| crystal | symmetry | case | method | remark | result |
|---|---|---|---|---|---|
| an isolated pair of neutral Li and Mn atoms | - | lowest electronic state found, classical scattering by the repulsive part of the potential, Mn striking Li at rest, by laboratory energy | scalar-relativistic r2SCAN | not checked against measurements | −(1/N)(dE/dx)_n at E = 892 eV 264 eV Å²; −(1/N)(dE/dx)_n at E = 2675 eV 392 eV Å²; −(1/N)(dE/dx)_n at E = 8916 eV 528 eV Å²; −(1/N)(dE/dx)_n at E = 26748 eV 591 eV Å² |
| amorphous mixed oxide of indium, gallium and zinc in the atomic proportions 5:1:6 | - | O atom (bonded to 1 In, 1 Ga and 1 Zn; 3.23 Å from the defect) at interstitial H (charge -1; as H on metal; nearest metals Ga at 1.6 Å, Ga at 2.4 Å, Zn at 2.4 Å, Zn at 2.9 Å and In at 3.2 Å) | r²SCAN | such values missed their lab check; a learned potential made the glass; usually not the lowest form at this charge | ¹⁷O C_Q 5.00 MHz; quadrupolar asymmetry 0.14 |
| alpha-Al2O3 | R-3c | Bi on Al's site, neutral, 1e20 defects/cm³, averaged over directions | PBEsol (partly with r2SCAN force constants) + T-matrix and Boltzmann transport | the same calculation in r2SCAN missed its lab check; may not be converged in the phonon mesh | phonon heat conductivity at a temperature of 200 K 33.3 W m-1 K-1; phonon heat conductivity at a temperature of 400 K 17.9 W m-1 K-1; phonon heat conductivity at a temperature of 600 K 12.7 W m-1 K-1 |
| MoC | P-6m2 | Ru migration by the vacancy mechanism, on Mo's site, paired with a vacancy of Mo, rich limits set by the pure elements or spontaneous vacancies, ignoring other compounds | PBEsol on r2SCAN geometries | the same calculation in r2SCAN missed its lab check; diffusion in real samples may be far faster | diffusion activation energy at the equilibrium vacancy concentration under Mo-rich conditions 9.50 eV; diffusion activation energy at the equilibrium vacancy concentration under C-rich conditions 9.05 eV |
| amorphous mixed oxide of indium, gallium and zinc in the atomic proportions 1:4:1 | - | Zn atom (bonded to 4 O at 1.86 to 2.01 Å), pristine structure from quench run 1 | r2SCAN with semicore states | such values missed their lab check; a learned potential made the glass | ⁶⁷Zn NQCC (C_Q) -23.4 MHz |
| clean Mo(110) | - | reaction [C2H5S]* + MoO2Cl2 → Cl* + [C2H5S]MoO2Cl* at a full inhibitor layer of ethanethiol (bound by EtSH → C2H5S* + ½ H2; 5.9 per nm²), 1.54 nm² surface unit cell, gas-phase pressure of 10 Pa | transition-state theory on r2SCAN+rVV10 | not checked against measurements; from a constrained structure, not a true saddle; its electronic state is in doubt; the adsorbed precursor is ionized, so this holds only at about one per cell; the product can fall back, so it assumes a further step that takes 1 s; the top may be a constrained point on the way into the layer; with estimated vibrations | base-10 logarithm of the per-site net rate in s⁻¹ at 250 °C, assuming no competing reactions -3.4; base-10 logarithm of the per-site net rate in s⁻¹ at 400 °C, assuming no competing reactions -5.2; base-10 logarithm of the per-site net rate in s⁻¹ at 550 °C, assuming no competing reactions -6.8 |
| Si(100) 2×1 with both atoms of every dimer bearing one Cl | - | etch step (*Si)SiCl3 → *SiCl + SiCl2(g) (SiCl2 leaving; once the site has reacted with 2 Cl2), A = 1.18 nm² per surface cell | r2SCAN+rVV10 | this method missed its lab check on barriers; includes the strain of a crowded layer | E_act 0.91 eV; reverse barrier height referenced to the adsorbed products 0.25 eV; overall barrier including desorption (largest rise from any state to a later one) 0.91 eV |
| Ru at the Σ11 (113)[1-10] symmetric tilt grain boundary in fcc Rh | - | one solute atom per 0.84 nm² | RPBE | only its sign in r2SCAN was checked against measurements | solute-induced change in the work of separation per solute atom in the Rice-Wang model, lowest-energy site on either fracture surface (negative = embrittling) -0.01 eV |
| AbA-BcB-stacked parallel H-MoTe2 bilayer | - | site letters run upward, anions uppercase, doped between two symmetric gate electrodes, Fermi statistics at 300 K, nuclei fixed, step = V_above − V_below with each vacuum potential extrapolated to mid-height between the outermost atoms | r2SCAN+rVV10 | this method missed its lab check | potential jump when doped with 3×10¹³ e⁻/cm² -18.6 mV |
| alpha-gallium nitride | - | F-H pair (F_i–H_i), charge +1, spin 1/2, about C1 symmetry, nucleus: Ga with 4 N at 1.89 to 1.94 Å, 1.89 Å from the atom with the most spin | r2SCAN on HSE06 geometries | a lower, rearranged state exists; the isotropic part lacks core polarization; in a test radical the isotropic part was over 25% off the all-electron value | isotropic hyperfine parameter a(⁶⁹Ga) -86.6 MHz; ⁶⁹Ga anisotropic hyperfine parameter b (A∥ = a + 2b) -2.53 MHz |
| In(NMe2)3 adsorbed on hydroxylated β-Ga2O3(010), with 5.8 terminal OH and 5.8 bridging OH per nm² | - | non-dissociative adsorption, θ = 0.73 nm⁻² | r2SCAN+rVV10 | at best metastable, as a reacted form is lower in r2SCAN+rVV10; a bond of the surface opens | surface deformation energy 3.45 eV; molecular deformation energy on adsorption 1.78 eV; interaction energy of the strained adsorbate and surface in the distortion/interaction analysis -7.93 eV; ΔE_c,nl on adsorption (nonlocal dispersion term) -0.95 eV |
| shorted FeCAP made of (001)-oriented Pca21 Hf0.5Zr0.5O2 and Mo(110) electrodes | - | 8 cation planes thick, ordered alloy, bcc Mo strained to fit the film, abrupt single-domain model, polarization counted from cubic fluorite, polarized from bottom to top, with one O vacancy between cation planes 1 and 2 from the bottom, on a site that is threefold in the bulk, one per 79 Å², neutral cell, planes counted from the interface that the polarization points away from | r2SCAN+rVV10 | not checked against measurements | cation ⟨q_Bader⟩ in cation layer 7 2.66 e; cation ⟨q_Bader⟩ in cation layer 8 2.26 e |
| amorphous SiO2 with 4.1×10¹⁴ OH/cm² | - | reaction O-H* + AlEt3 → O-AlEt2* + C2H6 (AlEt3 = triethylaluminium) at a full inhibitor layer of (dimethylamino)trimethylsilane (bound by SiMe3(NMe2) + H* → SiC3H9* + C2H7N; 2.8 per nm²), less one molecule per cell,, slab cell with a surface area of 1.45 nm² | r2SCAN+rVV10 | one patch of a glass that a learned potential made; the slab has a lower form | partial charge of the reacting H atom at the transition state from Bader analysis 0.55 e; partial charge of the reacting Al atom at the transition state from Bader analysis 2.40 e; partial charge of the reacting C atom at the transition state from Bader analysis -0.62 e |
| Si(CH3)2(N(C(CH3)(NCH(CH3)2))(CH(CH3)2)) adsorbed on Cu(111) | - | - | rev-vdW-DF2 | - | shortest adsorbate-to-substrate N–Cu bond distance 2.12 Å; shortest adsorbate-to-substrate Si–Cu bond distance 2.48 Å; maximum C-C bond length within the adsorbate 1.53 Å; maximum C-N bond length within the adsorbate 1.50 Å; intra-adsorbate N–Si bond length 1.82 Å; intra-adsorbate Si–C bond length 1.90 Å |
| Ru(10-15) with adsorbed CCO | - | - | rev-vdW-DF2 | this method missed its lab check | formation energy relative to CH4(g), H2O(g) and H2(g) 2.08 eV |
| pair of neutral Ir and Pt atoms in vacuum | - | classical trajectories on the repulsive branch of the lowest potential curve found, at the stated c.m. energy | scalar-relativistic ωB97M-V | not checked against measurements | elastic momentum-transfer cross section Q_m at 100 eV 5.41 Å²; elastic momentum-transfer cross section Q_m at 300 eV 3.70 Å²; elastic momentum-transfer cross section Q_m at 1000 eV 2.25 Å²; elastic momentum-transfer cross section Q_m at 3000 eV 1.33 Å² |